DFT results

| compound | symmetry | case | theory | magnetic moment [μ_B/atom] |
|---|---|---|---|---|
| HfIrCoIn(110) slab | F-43m, no. 216 | slab thickness = 4.5 Å | DFT (PBEsol) | 0.0 |
| CrPdAs(10-10) slab | P-62m, no. 189 | slab thickness = 22.4 Å | r2SCAN meta-GGA | 1.1 |
| Sr2NiO3Cl | P4/nmm, no. 129 | - | HSE06 hybrid DFT | 0.1 |
| Ti4Mn3Pd | P4/mmm, no. 123 | - | DFT (PBEsol) | 0.1 |